outward diffusion of N at the Co/Si-terminated CoSi(100) surface, 1.3 N atoms/nm², from its most stable site up to 2.15 Å deep to that on the surface by rev-vdW-DF2 (remark: not checked against measurements) → overall energy barrier without zero-point correction 0.64 eV, ZPE correction to E_a -0.03 eV, ν_0(300 °C) 8.5e+12 s⁻¹
hydrolysis of the Si–Cl bond in Si(SiH₃)₃–Cl (a cluster model of halogen-etched silicon) in aqueous solution, no further explicit solvent waters, etchant at 1 M, direct pathway, no adduct by DLPNO-CCSD(T)/CBS//B3LYP-D4 plus ωB97M-V/SMD solvation (remark: this method missed its lab check; the change with temperature is unreliable) → log₁₀(k_TST/s⁻¹) per bond (pure H₂O, 80 °C) -4.8, log₁₀(k_TST/s⁻¹) per bond (pure H₂O, 160 °C) -2.3
bare W(110), intact adsorbed TiCl4, coverage 0.88 per nm² by r2SCAN on r2SCAN+rVV10 geometries (remark: at best metastable, as a reacted form is lower) → work function (WF) of the surface with the adsorbed species 4.60 eV
ScAl in No. 221, vacancy-mediated cobalt diffusion, substitutional on the Al site, paired with V_Al by DFT-r2SCAN (remark: not checked against measurements) → solute–vacancy binding energy (positive = attractive) -0.05 eV
ZrO₂(-111) (monoclinic, clean surface), ordered monolayer of the carboxylic acid C7H5F9O2 (R-COOH → RCOO* + H*, R = 1H,1H,2H,2H-perfluorohexyl, H* on a surface anion) by BEEF-vdW on rev-vdW-DF2 geometries (remark: this kind of calculation missed its lab check) → surface coverage giving the lowest energy per molecule, out of 2.25 and 3.38 2.25 molecules/nm²
encounter complex in the gas-phase protolytic reaction of Nb(NH₂)F₄ with NH₃ yielding Nb(NH₂)₂F₃ and HF, singlet spin state by PBE0-D3(BJ)//ωB97X-D3(BJ) (remark: not checked against measurements) → H_rel (298 K, separated reactants as zero) -83.8 kJ mol⁻¹
(Mg, W):ZrO₂, antipolar orthorhombic Pbca, Mg/(all cations) = 6.25%, W/(all cations) = 6.25%, zero pressure, one Zr₂₈Mg₂W₂O₆₄ SQS by DFT-PBEsol (remark: not checked against measurements) → smallest pseudocubic lattice constant 5.002 Å, intermediate pseudocubic lattice parameter 5.059 Å, longest pseudocubic lattice parameter 5.226 Å
the reaction Si2Cl6* → SiCl2SiCl3* + Cl* on Si-terminated tetragonal MoSi2(112) precovered with 3.2 N(CH3)2 per nm², 1.24 nm² cell by harmonic transition-state theory on rev-vdW-DF2 (remark: this method missed its lab check on clean surfaces' barriers; the barrier may be too low, as DFT didn't follow the whole path; may be too fast, as any rise to the separated fragments isn't counted) → log10 k_fwd (s⁻¹) at 200 °C 4.1, log10 k_fwd (s⁻¹) at 300 °C 5.7, log10 k_fwd (s⁻¹) at 400 °C 6.8, base-10 logarithm of the reaction probability per incident gas molecule at 300 °C, if not blocked by the layer -6.6
CO adsorbate on Rh(100) by r2SCAN+rVV10//rev-vdW-DF2 (remark: the same calculation in rev-vdW-DF2 missed its lab check on binding energies) → ΔG_ads (harmonic approximation, 200 °C, 10 Pa) -1.18 eV, ΔG_ads (harmonic approximation, 300 °C, 10 Pa) -0.95 eV, ΔG_ads (harmonic approximation, 400 °C, 10 Pa) -0.72 eV
4H-carborundum in No. 186, Si_{C}-Mg_{Si} associate, 4H polytype, charge -1, spin 1/2, on the quasi-cubic site of C and the quasi-cubic site of Si, about C3v symmetry, nucleus: C with 4 Si at 1.92 to 1.95 Å and 1 Mg at 2.41 Å, 4.82 Å from the atom with the most spin by PBEsol on HSE06 geometries → isotropic HFCC for ¹³C 27.5 MHz, anisotropic ¹³C HFC A_aniso (A∥ = A_iso + 2A_aniso) 0.29 MHz, Voronoi spin population of the atom 0.005 electrons
boron nitride in No. 216, point defect Fe_{B}, defect charge -2, spin moment 3 μ_B, concentration 1·10²⁰ cm⁻³, RTA solution at T = 300 K, neglecting scattering by free electrons and holes by PBEsol (partly with r2SCAN force constants) + T-matrix and Boltzmann transport (remark: the same calculation in r2SCAN missed its lab check on dopants that give free carriers; the defect's scattering is probably a little low; leaves out scattering by the defect's spin or reorientation; from a small supercell, whose images affect the defect strongly) → phonon frequency at 50% thermal conductivity accumulation 9.4 THz, phonon mean free path at 50% cumulative thermal conductivity 110 nm
decomposition of SiH₂Cl₂* to SiH₂Cl* + Cl* on Ni/Si-terminated NiSi(111) preloaded with 1.9 (EtCp)/nm², 1.54 nm² of surface per periodic cell by rev-vdW-DF2 (remark: this method missed its lab check on clean surfaces' barriers; any barrier to entering the layer is left out; only an estimate, as no saddle converged) → energy of the activated complex relative to the reactant in the gas phase -0.45 eV